Calculated properties

When a pair made of a Zn substitutional and the F interstitial in Si-I (charge +1, spin 1, about Cs symmetry, nucleus: Si with 4 Si at 2.36 to 2.37 Å, 3.69 Å from the atom with the most spin, mean of 6 alike) is calculated with DD-PBE0 on HSE06 geometries (remark: the ground state is unsure; not fully relaxed; sensitive to the k-mesh; the isotropic part lacks core polarization), the isotropic HFCC of ²⁹Si is -3.30 MHz and the ²⁹Si anisotropic hyperfine parameter b (with A∥ = a + 2b) is -1.83 MHz.